Calculations on Ca substituting for Ta in NiTa2O6 (P42/mnm) (1 in 8) with HISS (remark: doubtful) yield a calculated widest gap near the Fermi level of 1.333 eV and a calculated gap between filled and empty levels of 0.390 eV.
Calculations on CaLa2Se4 (P2/m) with DFT-PBEsol yield a calculated widest gap near the Fermi level of 1.216 eV and a calculated gap between filled and empty levels of 1.216 eV.